crystal	case	theory	remark	result
Ge impurity in the Σ17 (410)/[001] symmetrical tilt grain boundary of fcc Cu	solute on the Cu site 2.7 Å away from the interface plane, boundary area of 0.79 nm² per solute atom	DFT-r2SCAN	this method missed its lab check	segregation energy from a substitutional site in bulk Cu (negative if bound) -0.05 eV
Mo at the coincidence interface of Cu(111) with cubic (3C) SiC(111) terminated by Si	area per solute 0.72 nm², supercell with 13:9 surface cells, rotation angle 13.9°, in-plane strains in SiC of -1.4% and -1.4%	DFT-r2SCAN	not checked against measurements; an idealized interface, with no sites tried inside the SiC	segregation energy from a substitutional site in bulk Cu (negative if bound) (most stable site) -1.28 eV